Simulation summary

r²SCAN predicts that ZnSnN2 (space group Cm) has a ΔE relative to the Pna21 configuration of 119.9 meV atom⁻¹.